r2SCAN run on β-SiC, substitutional Ta on the C site, defect charge +1, Ta relaxes away from the ideal site finished: tantalum–silicon separation (3 closest Si atoms neighbouring Ta or its initial position) = 2.30 angstrom, longitudinal force constant between Ta and each of the 3 nearest Si atoms neighboring it or its starting site = 19.1 eV/Å², tantalum–carbon separation (3 closest C atoms neighbouring Ta or its initial position) = 2.38 angstrom, longitudinal force constant between Ta and each of the 3 nearest C atoms neighboring it or its starting site = 5.0 eV/Å², distance r(Ta–Si) to the 4th nearest Si (counting atoms neighbouring Ta or its site before relaxation) = 2.68 angstrom, longitudinal spring constant between tantalum and its 4th nearest silicon atom among the neighbors of its relaxed and initial positions = 5.3 eV/Å²